Formula; Case; Method; Remark; Result
SiH3SiH2 adsorbed on F-precovered Ru(0001) with 11.8 F atoms per nm²; in-plane cell area 1.02 nm²; optB88-vdW//rev-vdW-DF2; "the same calculation in rev-vdW-DF2 missed its lab check on clean surfaces; an adsorbed state may be short-lived; an adsorbate has partly split"; change in adsorption energy relative to the clean surface (positive = weaker binding) 2.90 eV
initially bare Ag(111), after adsorbing 10.4 F per nm²; 0.86 nm² cell; r²SCAN+rVV10; a rebuilt layer, which a real surface needn't reach; "mean Bader charge of lifted surface Ag bonded to 4 F from the added atoms, before modification -0.02 e; average Bader charge after modification on lifted surface Ag bonded to 4 added F 0.78 e; pre-modification mean bond distance of intact back bonds to Ag for lifted surface Ag coordinated by 4 added F 2.882 angstrom; post-modification mean bond distance of intact back bonds to Ag for lifted surface Ag coordinated by 4 added F 3.144 angstrom"
OH-terminated β-Ga2O3(010) with 5.8 terminal OH/nm² plus 5.8 bridging OH/nm²; reaction O-H* + In(NMe2)3 → O-In(NMe2)2* + HNMe2 (first ligand exchange), A = 1.37 nm² per surface cell; HSE06-D3(BJ)//r²SCAN+rVV10; "r2SCAN+rVV10 missed its lab check on barriers; a barrierless path may exist; a more strongly bound state lies off this path; the path ends above the lowest product, and the step's own rise may be far lower"; effective energy barrier including the desorption step (largest climb from any state to any later state) 0.40 eV
H interstitial near the amorphous La2O3/amorphous SiO2 interface; 3.5 Å deep in the amorphous SiO2 measured from interface #2, number of bonds: 1 to O for charge +1 e, 1 to Si for charge -1 e; hybrid DFT (HSE06); "one site in one model; includes a wider rearrangement of the stack; its depth differs with its charge; this method missed its lab check"; effective U for charge state 0 -3.15 eV